formula & space group & method & heat of formation [eV/atom] & measured \\
\hline
cubic barium tantalum tin oxide (Ba2TaSnO6) & Fm-3m & HSE06 hybrid DFT & -2.56 & - \\
Na2TiO3 & Imm2 & r2SCAN meta-GGA & -2.68 & Na2TiO3 (phase not stated): formation enthalpy = -1591.2 kJ/mol (298 K) \\
hexagonal CoGeN2 & P6_3/mmc & HSE06 hybrid DFT & 0.61 & - \\
hexagonal NbCuAg intermetallic & P6_3/mmc & r2SCAN meta-GGA & 0.15 & - \\